First-principles data

With r²SCAN, we obtain for Sr3ReH7 (space group P63/mmc) an energy above hull of 44 meV/atom, a cohesive energy of 3.18 eV/atom, a density of 4.47 g/cm³ and a formation energy with spin-orbit coupling of -0.510 eV/atom.
Calculations on CsAgNiF5 (space group #74) with r2SCAN+U yield an energy above hull of 34 meV/atom and a density of 4.89 g/cm³.